Calculated properties

compound	space group	theory	computed VBM–CBM gap [eV]	measured
MgHfZr2	P4/mmm	DFT (r2SCAN)	0.00	-
Ac2MgVO6	R-3, no. 148	hybrid DFT (HSE06)	2.78	-
Cu3P8S6Cl3	Pnma, no. 62	hybrid DFT (HSE06)	2.95	-
La2Pd4SnGe3	P-4m2, no. 115	DFT (r2SCAN)	0.00	-
Na2Pu2O7	C2/m, no. 12	r2SCAN+U	1.24	-
calcium indate (CaIn2O4)	Fd-3m, no. 227	GW (G0W0 from r2SCAN)	4.04	CaIn2O4 (Pnma): band gap 3.2 eV (powder, approximate, RuO2-loaded photocatalyst)
Ca5PdAg4	P4/mmm, no. 123	DFT (r2SCAN)	0.00	-
AgS	C2/c, no. 15	hybrid DFT (HSE06)	0.00	-
YbPuO4	R-3m, no. 166	hybrid DFT (HSE06)	2.56	-
CaCuP2	Fmm2, no. 42	DFT (r2SCAN)	0.00	-
Tl3CdMn2Cl9	P-3m1, no. 164	hybrid DFT (HSE06)	4.24	-
Tl2Mn2SnS6	C2/m, no. 12	hybrid DFT (HSE06)	0.00	-
YSc2N3	P-3m1	GW (G0W0 from r2SCAN)	1.06	-
Rb2AcNpTe4	P2/m, no. 10	hybrid DFT (HSE06)	2.01	-
C12H10MnN2O6	C2/c, no. 15	hybrid DFT (HSE06)	2.87	-
PaAmO4	P4/mmm, no. 123	hybrid DFT (HSE06)	2.30	-